DFT results

When Cu in place of one Si atom 4.5 Å below the Si-terminated hexagonal MoSi2(10-11) surface is calculated with rev-vdW-DF2, the height h of Cu above the top atoms of the bare surface is -4.57 Å, the Cu displacement from the ideal lattice site is 0.05 Å, the d_min(Cu–Si) is 2.46 Å, the d_min(Cu–Mo) is 2.63 Å, the q_Bader(Cu) is -0.22 e and the max. host atom displacement is 0.13 Å.